Task: estimate the r2SCAN+rVV10 result for CsRbFeH4 (space group I-4m2) (remark: doubtful: it includes the strain energy of another functional's geometry).
Answer: energy of mixing ΔE_mix (reference states: Cs₂FeH₄ and Rb₂FeH₄, both in space group I4/mmm) 12.30 meV/atom